Computed values

Compound	Space group	System	Theory	Remark	Result	measured
C1 Mn2 Zn1	R3m	-	GGA-PBEsol	-	computed band gap 0.00 eV	-
Ag3PO4	P-1	Si substituting for P, 1 in 4	r2SCAN meta-GGA	-	cell length a 4.955 Å; cell parameter along the b axis 5.524 Å; unit-cell edge length c 9.306 Å; average bond length at the dopant site (4 nearest neighbors) 1.641 Å; volumetric strain based on volume per atom -1.018 %	-
Cu3 Si1	Pm3̄m	(111)-oriented surface, 10.4 Å thick	OFR2	-	N(E) within ~0.2 eV of E_F 0.369 states/eV per atom	-
TiAl3N4	I4/mmm	(100) surface, 4.1 Å film	r2SCAN meta-GGA	-	WF 2.08 eV	-
Au1 In4 Rh1	-	(101) surface slab, slab thickness ca. 7 Å, Miller indices {111} referred to the underlying cubic lattice	DFT-LDA	-	WF 4.19 eV	-
Ge1 La1	Cmcm	(100)-oriented surface, 6.8 Å thick	HSE06 hybrid DFT	-	WF 3.45 eV	-
Ca1 Ga8 Ni4	C2/m	point defect Pt_{Ni}, sublattice concentration 1/8	BEEF-vdW	-	N(E) within ~0.4 eV of E_F 0.365 states/eV per atom	-
Ba2 S3 Se1 Ti1	Immm	point defect Sb_{Se}, sublattice concentration 1/5	r2SCAN meta-GGA	-	cell length a 4.753 Å; cell parameter along the b axis 5.005 Å; unit-cell edge length c 16.00 Å; average bond length at the dopant site (2 nearest neighbors) 2.710 Å; volumetric strain based on volume per atom 1.760 %	-
Sc3Ru2In3	P31m	neutral In-on-Sc antisite, 24-atom cell	LDA+SOC	-	N(E) within ~0.4 eV of E_F 0.700 states/eV per atom	-
LaNiGe	P4/nmm	(100) surface, 4.2 Å film	r2SCAN meta-GGA	-	WF 2.66 eV	-
I10 Ru1 Y6	P1̄	-	GW (G0W0@r2SCAN)	doubtful	computed largest gap near E_F 1.140 eV	-
Cu1 La2 Ni1 Pd1	P2₁/m	(010)-oriented surface, 14.5 Å thick	HSEsol	doubtful: it includes the strain energy of another functional's geometry	surface energy 1.19 J/m²	-
La2Cu2Ga	P4/mbm	Zn substituting for Ga, 1 in 6	GGA-PBEsol	-	N(E) within ~0.4 eV of E_F 0.774 states/eV per atom	-
Pd1 Te5	P2/m	-	GGA-PBEsol	-	N(E) within ~0.2 eV of E_F 0.437 states/eV per atom	-
Hf2ZrCo3	P4/mmm	Ir substituting for Co (14-fold site), 1 in 12	r2SCAN meta-GGA	-	cell length a 3.190 Å; unit-cell edge length c 9.589 Å; average bond length at the dopant site (14 nearest neighbors) 2.969 Å; volumetric strain based on volume per atom 0.919 %	-
Ba2 In1 O4	I4/mmm	-	mBEEF	doubtful: it includes the strain energy of another functional's geometry	E_f -2.27 eV per atom	-
Heusler Zr₂TiAl	-	(110)-oriented surface, 7.2 Å thick	HSE06 hybrid DFT	-	magnetic moment per atom 0.78 μ_B/atom	-
Mo1 P4 Ta1 W2	P3m1	point defect B_{P} (next to 3 Mo and 3 W), sublattice concentration 1/16	r2SCAN meta-GGA	-	substitutional energy 0.73 eV	-
MnP-type VS	-	-	vdW-DF-C09	doubtful: it includes the strain energy of another functional's geometry	E_f -1.27 eV per atom	VS (phase not stated): formation enthalpy -188 kJ/mol (298 K)
Sr2Ag4Te3S	Amm2	-	GGA-PBEsol	doubtful: it relaxed to a cell whose proportions differ from the given one's by over 8%	relative permittivity ε_r (electronic contribution, averaged over directions) 11.30; directionally averaged long-wavelength refractive index 3.362	-
B5 H3 O11 Sr2	C2	point defect N_{O} (site 6 of 6), sublattice concentration 1/22	HSE06 hybrid DFT	-	computed largest gap near E_F 3.508 eV; computed energy gap between occupied and unoccupied states 3.056 eV; cell spin magnetic moment 1 Bohr magnetons; highest spin moment of any atom 0.477 Bohr magnetons	-
Al3 Ca1 Ge1	P1	-	GGA-PBEsol	-	N(E) within ~0.4 eV of E_F 0.420 states/eV per atom; Voigt–Reuss–Hill shear modulus 7.84 GPa; polycrystalline Young's modulus (Hill) 22.51 GPa; VRH Poisson's ratio 0.436	-
IrPt	P4/nmm	(100) surface, 8.2 Å film	r2SCAN meta-GGA	-	surface energy 2.64 J/m²	-
S2 Ta1	R3̄m	point defect Al_{Ta}, sublattice concentration 1/8	DFT-LDA	-	N(E) within ~0.4 eV of E_F 0.399 states/eV per atom	-